Relaxed structures from a DFT study of Au on Al's site in Al2SbAs (P-4m2)

They can include metastable forms and reference structures, such as a clean host or a free molecule. Learned potentials proposed many of the starting structures, and made any amorphous part.

A periodic cell (Al23As12AuSb12, atomic moments summing to 1 μB), relaxed in r2SCAN+rVV10:
48
Lattice="-4.1789 -8.3578 -5.9181 4.1789 -8.3578 5.9181 -8.3578 4.1789 5.9181" pbc="T T T"
Au -4.173 -6.263 -4.061
As -6.438 -6.273 -2.987
Al -2.093 -12.555 -1.582
Al -6.294 -8.347 -1.631
Al -2.064 -8.345 -1.618
Al -6.296 -4.198 -1.642
Al -2.069 -4.199 -1.616
Sb -4.182 -8.341 -0.051
Sb -4.185 -4.193 -0.051
Sb 0.005 -16.681 0.02
Sb 0.007 -12.569 0.014
Sb -8.356 -8.358 0.006
Sb -8.347 -4.177 0.001
Al -0.013 -10.471 1.63
Al -4.195 -10.431 1.551
Al -8.349 -6.268 1.591
Al -4.187 -6.268 1.564
Al 0 -6.27 1.598
Al -8.244 -2.087 1.579
Al -4.146 -2.103 1.552
Al 0.026 -2.065 1.633
As -2.122 -10.45 2.941
As -6.266 -10.441 2.941
As -2.098 -6.266 2.936
As -10.272 -2.094 2.95
As -2.081 -2.089 2.944
As 2.076 -10.45 2.977
As -10.42 -6.274 2.98
As -6.261 -6.273 2.957
As 2.086 -6.273 2.959
As -6.194 -2.092 2.961
Al -6.264 -12.51 4.326
Al -6.261 -8.372 4.323
Al -2.098 -8.357 4.291
Al 2.083 -8.349 4.337
Al -6.25 -4.182 4.312
Al -2.096 -4.176 4.299
Al -6.261 0 4.322
Sb -4.167 -8.354 5.91
Sb -0.023 -8.356 5.902
Sb -8.341 -4.202 5.916
Sb -4.171 -4.182 5.92
Sb -0.02 -4.182 5.907
Sb -8.349 0.022 5.925
Al -4.218 -6.27 7.51
Al -0.125 -6.268 7.495
Al -4.186 -2.092 7.509
As -2.162 -6.259 8.9

A periodic cell (Al23As12AuSb12, charge +2), relaxed in r2SCAN+rVV10:
48
Lattice="-4.1789 -8.3578 -5.9181 4.1789 -8.3578 5.9181 -8.3578 4.1789 5.9181" pbc="T T T"
As -6.3 -6.254 -2.823
As -2.055 -6.256 -2.849
Al -2.128 -12.564 -1.674
Al -6.305 -8.354 -1.552
Al -2.127 -8.37 -1.575
Al -2.119 -4.142 -1.578
Al -6.287 -4.162 -1.536
Sb -4.142 -12.54 0
Sb -4.195 -8.353 0.026
Sb -8.407 -4.167 0.037
Sb -4.183 -4.166 0.038
Al -4.153 -10.456 1.58
Al -8.353 -6.263 1.596
Al -4.159 -6.262 1.605
Al -0.011 -6.268 1.586
Al -8.399 -2.078 1.606
Al -4.189 -2.083 1.617
Au -0.028 -14.627 1.667
Al -0.014 -10.56 1.652
Al -0.011 -1.981 1.664
As -6.259 -10.466 2.901
As -6.262 -6.267 2.939
As -2.096 -10.468 2.985
As -2.073 -6.264 2.957
As -10.431 -6.243 2.961
As -6.286 -2.094 2.977
As -2.099 -2.059 2.991
Al -6.214 -12.541 4.235
Al -6.198 -8.384 4.226
Al 2.033 -8.352 4.243
Al -2.06 -8.355 4.304
Al -6.275 -4.198 4.298
Al -2.066 -4.176 4.307
Al -6.276 0.009 4.281
Sb -8.353 -12.445 5.824
Sb -8.321 -8.459 5.821
Sb -4.162 -8.371 5.91
Sb 0.024 -8.363 5.939
Sb -8.358 -4.251 5.915
Sb -4.168 -4.182 5.889
Sb -4.233 0.001 5.947
Sb -8.354 0.078 5.915
Al -4.169 -6.272 7.469
Al 0.049 -6.265 7.503
Al -4.182 -2.109 7.488
As -2.072 -6.28 8.84
As -6.279 -2.102 8.817
As -6.244 -6.29 8.853

A periodic cell (Al23As12AuSb12, charge -2), relaxed in r2SCAN+rVV10 with forces of up to 0.10 eV/Å left:
48
Lattice="-4.1789 -8.3578 -5.9181 4.1789 -8.3578 5.9181 -8.3578 4.1789 5.9181" pbc="T T T"
As -2.1 -10.393 -2.956
As -6.377 -6.244 -2.911
Al -2.049 -12.488 -1.603
Al -6.295 -8.298 -1.599
Al -2.047 -8.302 -1.595
Al -6.319 -4.187 -1.598
Al -2.056 -4.201 -1.599
Sb -0.01 -16.659 -0.008
Sb -0.01 -12.572 -0.013
Sb -4.163 -12.53 -0.004
Sb 0.019 -8.356 0.039
Sb -8.358 -8.349 0.045
Sb -4.172 -8.331 -0.016
Sb -4.18 -4.159 -0.029
Sb 0.008 -4.157 0.04
Sb -8.387 -4.133 0.024
Al -0.009 -10.499 1.545
Al -4.192 -10.427 1.581
Al 0.012 -6.255 1.604
Al -8.364 -6.227 1.608
Al -4.177 -6.237 1.576
Al -8.343 -2.067 1.648
Al -4.15 -2.074 1.58
Al 0.015 -2.014 1.551
Au -0.006 -14.618 1.752
As -2.097 -10.443 2.948
As 2.059 -10.475 2.95
As -6.267 -10.441 2.968
As 2.076 -6.265 2.988
As -6.25 -6.237 2.956
As -2.091 -6.249 2.964
As -10.356 -2.073 3.012
As -6.219 -2.072 2.968
As -2.07 -2.053 2.959
Al -6.315 -12.55 4.337
Al -2.095 -8.356 4.319
Al 2.128 -8.391 4.32
Al -6.315 -8.331 4.331
Al -6.261 -4.158 4.334
Al -2.075 -4.144 4.321
Al -6.265 0.014 4.344
Sb -4.192 -8.36 5.912
Sb 0.012 -8.338 5.902
Sb -4.165 -4.162 5.935
Al -4.209 -6.275 7.516
Al -0.023 -6.263 7.535
Al -4.197 -2.078 7.551
As -2.118 -6.276 8.87

A periodic cell (Al23As12AuSb12, charge -1, atomic moments summing to 0.5 μB), relaxed in r2SCAN+rVV10 with forces of up to 0.10 eV/Å left:
48
Lattice="-4.1789 -8.3578 -5.9181 4.1789 -8.3578 5.9181 -8.3578 4.1789 5.9181" pbc="T T T"
As -6.377 -6.27 -2.932
Al -2.091 -12.541 -1.641
Al -6.3 -8.322 -1.601
Al -2.054 -8.33 -1.595
Al -6.316 -4.218 -1.598
Al -2.062 -4.212 -1.591
Sb -8.367 -8.364 0.026
Sb -4.176 -8.351 -0.031
Sb -8.385 -4.155 0.019
Sb -4.183 -4.181 -0.03
Sb 0.012 -4.137 0.028
Al -4.174 -10.452 1.548
Al -0.007 -10.56 1.585
Al -8.362 -6.254 1.591
Al -4.178 -6.264 1.565
Al -0.004 -6.278 1.576
Al -8.332 -2.083 1.63
Al -4.155 -2.095 1.572
Al 0.013 -1.995 1.59
Au 0.011 -14.634 1.736
As -6.253 -10.459 2.92
As -2.101 -10.482 2.944
As 2.077 -10.497 2.947
As -6.256 -6.262 2.942
As -2.092 -6.274 2.942
As 2.072 -6.29 2.934
As -10.443 -6.239 2.961
As -10.342 -2.089 3.009
As -6.224 -2.09 2.96
As -2.078 -2.067 2.954
Al -6.274 -12.544 4.294
Al -6.266 -8.37 4.284
Al -2.09 -8.379 4.295
Al 2.077 -8.388 4.282
Al -6.261 -4.182 4.315
Al -2.073 -4.172 4.297
Al -6.266 0.001 4.324
Sb -8.372 -12.466 5.845
Sb -8.361 -8.447 5.841
Sb -4.179 -8.381 5.897
Sb -0.002 -8.362 5.895
Sb -8.339 -4.239 5.94
Sb -4.164 -4.189 5.904
Sb 0.011 -4.201 5.897
Al -4.202 -6.29 7.491
Al -0.032 -6.283 7.517
Al -4.189 -2.104 7.509
As -2.124 -6.285 8.859

A periodic cell (Al23As12AuSb12, charge +1, atomic moments summing to 0.5 μB), relaxed in r2SCAN+rVV10:
48
Lattice="-4.1789 -8.3578 -5.9181 4.1789 -8.3578 5.9181 -8.3578 4.1789 5.9181" pbc="T T T"
Au -4.163 -6.268 -4.093
As -6.427 -6.279 -2.997
Al -2.13 -12.585 -1.608
Al -6.296 -8.355 -1.624
Al -2.077 -8.352 -1.616
Al -6.296 -4.207 -1.634
Al -2.086 -4.195 -1.606
Sb -4.183 -8.346 -0.055
Sb -8.35 -4.187 0.01
Sb -4.192 -4.199 -0.042
Al -4.18 -10.438 1.534
Al -8.348 -6.279 1.591
Al -4.187 -6.279 1.563
Al -0.014 -6.276 1.599
Al -8.237 -2.09 1.579
Al -4.15 -2.106 1.551
Al -0.014 -10.513 1.665
Al 0.021 -2.038 1.671
As -2.125 -10.466 2.943
As -6.255 -10.446 2.911
As -2.102 -6.277 2.932
As -10.274 -2.093 2.945
As -2.088 -2.09 2.947
As 2.09 -10.459 2.971
As -10.414 -6.28 2.983
As -6.264 -6.28 2.953
As -6.196 -2.093 2.964
Al -6.23 -12.498 4.297
Al -6.223 -8.392 4.293
Al -2.095 -8.365 4.287
Al 2.045 -8.344 4.311
Al -6.243 -4.189 4.3
Al -2.096 -4.187 4.291
Al -6.255 0.002 4.315
Sb -8.355 -12.466 5.892
Sb -8.348 -8.441 5.883
Sb -4.161 -8.362 5.909
Sb -0.027 -8.361 5.905
Sb -8.341 -4.234 5.899
Sb -4.172 -4.188 5.907
Sb -0.023 -4.191 5.902
Sb -8.351 0.043 5.91
Sb -4.183 0 5.921
Al -4.209 -6.27 7.496
Al -0.125 -6.272 7.493
Al -4.181 -2.099 7.49
As -6.276 -2.106 8.845
As -2.164 -6.258 8.898

A periodic cell (Al23As12AuSb12, charge +1, atomic moments summing to 1.5 μB), relaxed in r2SCAN+rVV10:
48
Lattice="-4.1789 -8.3578 -5.9181 4.1789 -8.3578 5.9181 -8.3578 4.1789 5.9181" pbc="T T T"
Sb -4.173 -8.334 -5.887
Au -4.172 -6.259 -4.125
As -6.407 -6.267 -2.95
Al -2.094 -12.556 -1.599
Al -6.288 -8.362 -1.625
Al -2.079 -8.364 -1.607
Al -6.287 -4.176 -1.633
Al -2.083 -4.179 -1.609
Sb 0.015 -12.557 0.021
Sb -4.186 -8.347 -0.036
Sb -8.367 -4.186 0.006
Sb -4.19 -4.188 -0.031
Al -0.012 -10.46 1.637
Al -4.193 -10.433 1.561
Al -8.348 -6.275 1.593
Al -4.184 -6.271 1.573
Al 0.002 -6.268 1.603
Al -8.278 -2.089 1.577
Al -4.161 -2.1 1.563
Al 0.02 -2.076 1.644
As -6.273 -10.444 2.939
As -2.121 -10.443 2.949
As -2.094 -6.264 2.937
As 2.089 -10.447 2.97
As -10.418 -6.276 2.975
As -6.263 -6.274 2.954
As -10.303 -2.097 2.988
As -6.219 -2.094 2.964
As -2.089 -2.091 2.95
Al -6.26 -12.517 4.298
Al -6.251 -8.373 4.303
Al -2.094 -8.35 4.289
Al 2.081 -8.348 4.317
Al -6.257 -4.187 4.305
Al -2.093 -4.18 4.296
Al -6.267 -0.001 4.308
Sb -4.166 -8.356 5.916
Sb -0.013 -8.358 5.911
Sb -8.34 -4.198 5.916
Sb -4.169 -4.181 5.912
Sb -0.008 -4.173 5.909
Sb -8.35 0.022 5.922
Sb -4.186 -0.001 5.919
Al -4.207 -6.267 7.498
Al -0.092 -6.262 7.483
Al -4.184 -2.095 7.501
As -2.139 -6.264 8.889
As -6.264 -2.093 8.87

A periodic cell (Al47As24AuSb24, charge +1, atomic moments summing to 0.5 μB), relaxed in r2SCAN+rVV10:
96
Lattice="0 8.3578 11.8363 8.3578 -12.5367 0 8.3578 12.5367 0" pbc="T T T"
Sb 8.348 -12.437 0
Sb 8.357 -4.258 0.019
Sb 4.169 -4.177 0.013
Sb 12.534 -4.177 0.012
Sb 4.192 0.005 0.011
Sb 8.354 -0.018 0.021
Sb 12.512 0.005 0.011
Sb 4.196 4.178 0.007
Sb 8.352 4.205 0.009
Sb 12.51 4.174 0.013
Sb 8.351 8.44 0.017
Al 4.185 -2.085 1.598
Al 8.36 -2.13 1.624
Al 12.53 -2.085 1.599
Al 4.275 2.093 1.603
Al 8.36 2.095 1.615
Al 12.446 2.088 1.611
Al 4.186 6.265 1.597
Al 8.356 6.306 1.618
Al 12.527 6.265 1.599
Al 8.358 -6.362 1.663
Al 8.354 10.536 1.666
Au 8.36 -10.443 1.837
As 6.251 -6.285 2.974
As 10.463 -6.283 2.978
As 6.263 -2.097 2.973
As 10.45 -2.098 2.975
As 2.233 2.102 2.958
As 6.312 2.094 2.99
As 10.402 2.088 2.993
As 14.488 2.09 2.962
As 6.266 6.276 2.972
As 10.442 6.272 2.972
As 6.25 10.466 2.981
As 10.459 10.465 2.977
Al 6.263 -4.188 4.333
Al 10.445 -4.186 4.339
Al 2.1 0.022 4.324
Al 6.274 -0.006 4.333
Al 10.435 -0.007 4.338
Al 14.597 0.02 4.333
Al 2.109 4.169 4.34
Al 6.274 4.186 4.341
Al 10.433 4.183 4.342
Al 14.597 4.163 4.331
Al 6.269 8.361 4.335
Al 10.437 8.358 4.333
Sb 8.351 -4.186 5.927
Sb 4.183 0.01 5.929
Sb 8.352 -0.003 5.94
Sb 12.518 0 5.938
Sb 8.351 4.182 5.946
Sb 12.518 4.18 5.945
Sb 16.708 4.171 5.903
Sb 4.18 8.354 5.926
Sb 8.353 8.364 5.933
Sb 12.526 8.354 5.921
Sb 8.351 12.565 5.901
Sb 4.19 4.184 5.953
Al 8.358 -6.275 7.515
Al 8.357 -2.097 7.523
Al 4.182 2.083 7.541
Al 8.356 2.082 7.536
Al 12.533 2.087 7.533
Al 4.186 6.281 7.542
Al 8.356 6.269 7.533
Al 12.53 6.277 7.535
Al 4.193 10.443 7.517
Al 12.515 10.443 7.509
Al 8.357 10.469 7.505
Al 8.358 14.639 7.517
As 6.251 -2.095 8.864
As 10.457 -2.097 8.868
As 6.275 2.076 8.912
As 10.441 2.082 8.899
As 2.079 6.278 8.892
As 6.275 6.264 8.903
As 10.438 6.264 8.898
As 14.631 6.274 8.888
As 6.277 10.452 8.883
As 10.435 10.453 8.883
As 6.273 14.639 8.885
As 10.438 14.64 8.89
Al 10.473 -0.031 10.245
Al 6.277 8.36 10.248
Al 10.431 8.357 10.245
Al 14.593 8.381 10.249
Al 6.274 12.547 10.237
Al 10.436 12.546 10.24
Al 6.235 -0.042 10.256
Al 2.086 4.193 10.254
Al 6.263 4.167 10.264
Al 10.447 4.167 10.257
Al 14.621 4.19 10.252
Al 2.108 8.386 10.254
Sb 8.361 -0.097 11.83

A periodic cell (Al47As24AuSb24, atomic moments summing to 1 μB), relaxed in r2SCAN+rVV10:
96
Lattice="0 8.3578 11.8363 8.3578 -12.5367 0 8.3578 12.5367 0" pbc="T T T"
Sb 8.356 -12.472 0.018
Sb 8.355 -8.423 0.017
Sb 4.174 -4.178 0.006
Sb 8.355 -4.22 0.008
Sb 12.538 -4.18 0.005
Sb 8.357 -0.008 0.002
Sb 8.358 4.194 -0.001
Sb 8.358 8.403 0.004
Al 8.357 -6.319 1.624
Al 4.184 -2.083 1.595
Al 8.358 -2.107 1.599
Al 12.531 -2.085 1.594
Al 4.277 2.091 1.591
Al 8.358 2.094 1.594
Al 12.437 2.089 1.593
Al 4.182 6.263 1.594
Al 8.356 6.291 1.597
Al 12.53 6.264 1.593
Al 8.357 10.499 1.626
Au 8.357 -10.446 1.866
As 6.256 -6.274 2.964
As 10.456 -6.274 2.966
As 6.27 -2.091 2.963
As 10.444 -2.092 2.964
As 2.25 2.092 2.955
As 6.316 2.091 2.981
As 10.398 2.091 2.983
As 14.464 2.092 2.956
As 6.269 6.271 2.962
As 10.442 6.272 2.962
As 6.257 10.454 2.967
As 10.456 10.455 2.966
Al 6.266 -4.182 4.326
Al 10.446 -4.182 4.327
Al 2.114 0.018 4.309
Al 6.271 -0.004 4.333
Al 10.438 -0.005 4.333
Al 14.601 0.018 4.31
Al 2.113 4.165 4.311
Al 6.27 4.185 4.333
Al 10.438 4.186 4.334
Al 14.601 4.165 4.311
Al 6.267 8.36 4.326
Al 10.445 8.361 4.325
Sb 8.358 -8.364 5.884
Sb 8.356 -4.179 5.919
Sb 4.185 -0.002 5.934
Sb 8.355 -0.01 5.931
Sb 12.527 -0.004 5.932
Sb 4.186 4.187 5.936
Sb 8.355 4.18 5.933
Sb 12.526 4.186 5.934
Sb 4.18 8.352 5.921
Sb 8.357 8.365 5.92
Sb 12.534 8.354 5.92
Sb 8.358 12.556 5.879
Al 8.357 -6.279 7.501
Al 8.356 -2.096 7.524
Al 4.182 2.091 7.524
Al 8.356 2.083 7.524
Al 12.532 2.09 7.523
Al 4.181 6.273 7.531
Al 8.357 6.273 7.516
Al 12.533 6.274 7.529
Al 4.181 10.44 7.52
Al 12.531 10.442 7.519
Al 8.356 10.472 7.493
Al 8.357 14.633 7.493
As 6.262 -2.094 8.878
As 10.449 -2.092 8.878
As 6.272 2.079 8.894
As 10.441 2.08 8.893
As 2.079 6.276 8.883
As 6.275 6.265 8.886
As 10.438 6.266 8.886
As 14.633 6.276 8.883
As 6.276 10.453 8.874
As 10.436 10.454 8.873
As 6.275 14.637 8.87
As 10.438 14.636 8.87
Al 2.089 4.186 10.24
Al 6.264 4.172 10.248
Al 10.447 4.173 10.248
Al 14.624 4.187 10.241
Al 6.274 8.359 10.237
Al 10.438 8.36 10.235
Al 6.276 12.549 10.23
Al 10.438 12.549 10.231
Al 6.259 -0.023 10.259
Al 10.452 -0.021 10.26
Al 2.091 8.374 10.256
Al 14.62 8.373 10.257
Sb 4.191 8.362 11.834
Sb 12.521 8.361 11.833
Sb 4.198 12.534 11.831
Sb 12.517 12.532 11.834

A periodic cell (Al47As24AuSb24, charge -2), relaxed in r2SCAN+rVV10:
96
Lattice="0 8.3578 11.8363 8.3578 -12.5367 0 8.3578 12.5367 0" pbc="T T T"
Sb 8.356 -12.484 0.024
Sb 8.358 -8.424 0.016
Sb 8.358 -4.163 0.011
Sb 8.359 0.012 0.005
Sb 8.359 8.345 0.004
Al 8.358 -6.316 1.534
Al 8.36 10.489 1.543
Al 4.174 -2.076 1.591
Al 8.36 -2.075 1.6
Al 12.546 -2.076 1.59
Al 4.195 2.088 1.628
Al 8.359 2.091 1.609
Al 12.523 2.088 1.626
Al 4.169 6.256 1.583
Al 8.358 6.255 1.587
Al 12.546 6.256 1.583
Au 8.359 -10.451 1.777
As 6.277 -6.28 2.944
As 10.437 -6.28 2.944
As 6.266 -2.088 2.963
As 10.453 -2.088 2.963
As 2.198 2.086 3.004
As 6.295 2.088 2.967
As 10.422 2.087 2.966
As 14.519 2.087 3.004
As 6.266 6.269 2.953
As 10.45 6.269 2.954
As 6.277 10.461 2.951
As 10.441 10.46 2.951
Al 6.272 -4.196 4.311
Al 10.443 -4.197 4.311
Al 2.119 0.032 4.312
Al 6.268 0.001 4.338
Al 10.45 0.001 4.338
Al 14.6 0.033 4.311
Al 2.109 4.146 4.299
Al 14.603 4.147 4.3
Al 6.266 4.18 4.323
Al 10.45 4.178 4.323
Al 6.266 8.373 4.308
Al 10.45 8.372 4.309
Sb 8.357 -8.37 5.882
Sb 8.358 -4.185 5.921
Sb 4.186 -0.025 5.945
Sb 8.359 -0.005 5.934
Sb 12.533 -0.027 5.944
Sb 4.181 4.199 5.919
Sb 8.358 4.187 5.917
Sb 12.533 4.199 5.921
Sb 4.178 8.358 5.912
Sb 8.358 8.365 5.912
Sb 12.539 8.357 5.913
Sb 8.36 12.544 5.889
Al 8.359 -6.297 7.501
Al 8.359 -2.099 7.537
Al 4.183 2.099 7.498
Al 8.359 2.099 7.522
Al 12.534 2.098 7.498
Al 4.196 6.269 7.517
Al 8.358 6.277 7.516
Al 12.521 6.269 7.518
Al 4.149 10.433 7.539
Al 12.568 10.433 7.538
Al 8.359 10.467 7.502
Al 8.358 14.627 7.496
As 6.279 -2.104 8.907
As 10.437 -2.103 8.908
As 6.258 2.103 8.87
As 10.458 2.102 8.87
As 2.1 6.255 8.861
As 6.276 6.286 8.889
As 10.439 6.285 8.889
As 14.616 6.254 8.86
As 6.267 10.447 8.874
As 10.449 10.448 8.874
As 6.267 14.621 8.867
As 10.449 14.622 8.867
Al 2.084 4.175 10.231
Al 6.275 4.185 10.24
Al 10.44 4.184 10.241
Al 14.632 4.174 10.231
Al 6.254 12.538 10.243
Al 10.46 12.539 10.243
Al 6.324 0.015 10.256
Al 10.392 0.016 10.258
Al 2.029 8.326 10.264
Al 14.684 8.324 10.263
Al 6.259 8.369 10.258
Al 10.455 8.369 10.256
Sb 4.178 4.181 11.832
Sb 12.54 4.182 11.832
Sb 4.158 8.371 11.831
Sb 12.556 8.371 11.829
Sb 4.161 12.519 11.828
Sb 8.357 12.523 11.829
Sb 12.555 12.52 11.826

A periodic cell (Al47As24AuSb24, charge -1, atomic moments summing to 0.5 μB), relaxed in r2SCAN+rVV10:
96
Lattice="0 8.3578 11.8363 8.3578 -12.5367 0 8.3578 12.5367 0" pbc="T T T"
Sb 4.177 -4.173 0.01
Sb 8.357 -4.234 0.025
Sb 12.538 -4.175 0.009
Sb 4.17 0.015 0.006
Sb 8.357 -0.01 0.019
Sb 12.542 0.011 0.004
Sb 4.174 4.16 0.002
Sb 8.358 4.191 0.005
Sb 12.54 4.159 0.001
Sb 8.358 8.42 0.015
Al 8.357 -6.376 1.596
Al 4.174 -2.075 1.601
Al 8.358 -2.115 1.607
Al 12.542 -2.076 1.601
Al 4.205 2.089 1.634
Al 8.358 2.094 1.608
Al 12.511 2.087 1.632
Al 4.173 6.256 1.591
Al 8.358 6.297 1.591
Al 12.541 6.256 1.59
Al 8.358 10.554 1.599
Au 8.363 -10.449 1.768
As 6.266 -6.298 2.963
As 10.447 -6.297 2.965
As 6.266 -2.094 2.969
As 10.449 -2.093 2.97
As 2.201 2.094 3.013
As 6.298 2.09 2.973
As 10.418 2.089 2.972
As 14.518 2.091 3.007
As 6.268 6.273 2.956
As 10.446 6.272 2.957
As 6.269 10.477 2.97
As 10.445 10.477 2.97
Al 6.27 -4.2 4.317
Al 10.443 -4.199 4.318
Al 2.117 0.04 4.338
Al 6.268 0 4.338
Al 10.447 0.001 4.339
Al 14.598 0.04 4.338
Al 2.118 4.147 4.338
Al 14.597 4.143 4.334
Al 6.269 4.182 4.33
Al 10.444 4.181 4.329
Al 6.273 8.371 4.313
Al 10.441 8.371 4.313
Sb 8.357 -8.366 5.904
Sb 8.356 -4.188 5.92
Sb 8.357 -0.004 5.932
Sb 4.195 4.195 5.943
Sb 8.358 4.185 5.925
Sb 12.521 4.197 5.938
Sb 4.183 8.348 5.91
Sb 12.531 8.347 5.91
Sb 8.358 8.365 5.921
Sb 8.358 12.549 5.908
Sb 4.19 -0.012 5.95
Sb 12.526 -0.012 5.951
Al 8.357 -6.286 7.511
Al 8.357 -2.099 7.521
Al 4.182 2.097 7.521
Al 8.358 2.094 7.523
Al 12.534 2.099 7.519
Al 4.202 6.272 7.532
Al 8.357 6.276 7.523
Al 12.513 6.271 7.529
Al 4.174 10.431 7.521
Al 12.54 10.431 7.52
Al 8.357 10.464 7.51
Al 8.357 14.631 7.514
As 6.261 -2.104 8.872
As 10.451 -2.103 8.874
As 6.266 2.094 8.885
As 10.45 2.094 8.884
As 2.098 6.263 8.869
As 6.281 6.278 8.904
As 10.432 6.277 8.902
As 14.615 6.261 8.868
As 6.27 10.447 8.882
As 10.443 10.446 8.881
As 6.269 14.629 8.884
As 10.444 14.63 8.885
Al 6.271 -0.012 10.233
Al 10.442 -0.01 10.234
Al 2.088 4.186 10.245
Al 14.627 4.185 10.245
Al 14.631 8.349 10.237
Al 2.079 8.351 10.239
Al 6.263 12.539 10.248
Al 10.451 12.539 10.246
Al 6.271 4.176 10.255
Al 10.442 4.176 10.254
Al 6.267 8.367 10.263
Al 10.445 8.365 10.26
Sb 8.355 -4.079 11.799
Sb 8.357 -0.105 11.796

A periodic cell (Al23As12AuSb12, charge +2), relaxed in HSE06:
48
Lattice="-4.1789 -8.3578 -5.9181 4.1789 -8.3578 5.9181 -8.3578 4.1789 5.9181" pbc="T T T"
As -6.294 -6.254 -2.802
As -2.059 -6.255 -2.833
Al -2.133 -12.567 -1.672
Al -2.139 -8.381 -1.569
Al -2.123 -4.132 -1.572
Al -6.301 -8.365 -1.547
Al -6.285 -4.152 -1.532
Sb -4.147 -12.542 0
Sb -4.201 -8.356 0.036
Sb -8.405 -4.168 0.04
Sb -4.186 -4.16 0.043
Al -0.013 -10.568 1.648
Al -4.153 -10.462 1.582
Al -8.354 -6.268 1.593
Al -4.159 -6.261 1.605
Al -0.012 -6.269 1.583
Al -8.406 -2.075 1.6
Al -4.194 -2.078 1.617
Au -0.032 -14.628 1.663
Al -0.016 -1.97 1.663
As -6.261 -10.463 2.9
As -6.262 -6.267 2.937
As -2.093 -10.463 2.984
As -2.073 -6.267 2.957
As -10.433 -6.246 2.957
As -6.294 -2.098 2.977
As -2.103 -2.065 2.991
Al -6.201 -12.539 4.228
Al -6.188 -8.382 4.225
Al 2.029 -8.35 4.244
Al -2.061 -8.354 4.313
Al -6.273 -4.2 4.302
Al -2.069 -4.181 4.312
Al -6.273 0.009 4.277
Sb -8.345 -12.429 5.807
Sb -8.317 -8.471 5.805
Sb -4.162 -8.369 5.912
Sb 0.025 -8.363 5.94
Sb -8.363 -4.254 5.909
Sb -4.168 -4.182 5.892
Sb -4.234 0 5.943
Sb -8.347 0.083 5.914
Al -4.164 -6.27 7.466
Al 0.062 -6.266 7.498
Al -4.182 -2.108 7.484
As -6.242 -6.286 8.85
As -2.062 -6.28 8.837
As -6.279 -2.102 8.816

A periodic cell (Al23As12AuSb12, net moment 2 μB), relaxed in HSE06:
48
Lattice="-4.1789 -8.3578 -5.9181 4.1789 -8.3578 5.9181 -8.3578 4.1789 5.9181" pbc="T T T"
Au -4.169 -6.264 -4.06
As -6.434 -6.271 -2.997
Al -2.092 -12.554 -1.585
Al -6.291 -8.343 -1.635
Al -2.064 -8.341 -1.615
Al -6.297 -4.2 -1.642
Al -2.071 -4.202 -1.614
Sb 0.005 -16.678 0.018
Sb 0.005 -12.574 0.011
Sb -8.347 -8.362 0.009
Sb -4.183 -8.342 -0.049
Sb -8.351 -4.177 0.002
Sb -4.187 -4.197 -0.05
Sb 0.007 -4.149 0.009
Al -4.195 -10.431 1.55
Al -4.147 -2.104 1.549
Al -0.01 -10.479 1.632
Al -8.349 -6.269 1.591
Al -4.185 -6.27 1.562
Al 0.002 -6.268 1.592
Al -8.245 -2.089 1.58
Al 0.025 -2.059 1.635
As -2.123 -10.451 2.94
As -6.267 -10.439 2.943
As -2.095 -6.268 2.934
As -10.273 -2.094 2.946
As -2.084 -2.089 2.944
As 2.078 -10.452 2.979
As -10.42 -6.269 2.98
As -6.26 -6.275 2.955
As 2.085 -6.275 2.962
As -6.193 -2.09 2.961
Al -6.265 -12.51 4.325
Al -6.258 -8.372 4.325
Al -2.1 -8.358 4.293
Al 2.083 -8.35 4.339
Al -6.255 -4.183 4.311
Al -2.097 -4.178 4.298
Al -6.257 0.001 4.326
Sb -4.165 -8.355 5.917
Sb -0.023 -8.353 5.904
Sb -8.345 -4.208 5.923
Sb -4.175 -4.178 5.917
Sb -0.019 -4.181 5.904
Al -4.219 -6.265 7.508
Al -0.124 -6.266 7.494
Al -4.188 -2.093 7.512
As -2.163 -6.261 8.898

A periodic cell (Al23As12AuSb12), relaxed in HSE06:
48
Lattice="-4.1789 -8.3578 -5.9181 4.1789 -8.3578 5.9181 -8.3578 4.1789 5.9181" pbc="T T T"
As -6.377 -6.266 -2.925
Al -2.136 -12.564 -1.649
Al -6.306 -8.316 -1.578
Al -2.059 -8.325 -1.568
Al -6.319 -4.22 -1.573
Al -2.068 -4.198 -1.557
Sb -8.374 -8.355 0.033
Sb -4.179 -8.34 -0.025
Sb -8.383 -4.152 0.042
Sb -4.19 -4.179 -0.013
Sb 0.018 -4.089 0.03
Al -4.158 -10.445 1.532
Al -0.008 -10.594 1.645
Al -8.358 -6.257 1.595
Al -4.181 -6.263 1.57
Al -0.021 -6.271 1.571
Al -8.322 -2.076 1.637
Al -4.161 -2.091 1.576
Al 0.014 -1.945 1.649
Au 0.023 -14.624 1.751
As -6.239 -10.454 2.895
As -2.096 -6.271 2.945
As -2.109 -10.486 2.964
As 2.093 -10.489 2.969
As -6.261 -6.266 2.952
As -10.428 -6.233 2.984
As -10.33 -2.077 3.028
As -6.225 -2.084 2.975
As -2.088 -2.053 2.967
Al -6.228 -12.513 4.282
Al -6.216 -8.386 4.267
Al -2.089 -8.37 4.304
Al 2.026 -8.355 4.277
Al -6.253 -4.184 4.321
Al -2.079 -4.169 4.301
Al -6.259 0.013 4.33
Sb -8.372 -12.388 5.806
Sb -8.355 -8.507 5.8
Sb -4.171 -8.377 5.914
Sb -0.015 -8.352 5.918
Sb -8.336 -4.274 5.939
Sb -4.165 -4.186 5.908
Sb -0.001 -4.199 5.903
Al -4.199 -6.278 7.491
Al -0.037 -6.27 7.526
Al -4.188 -2.1 7.498
As -6.297 -2.107 8.828
As -2.131 -6.268 8.873
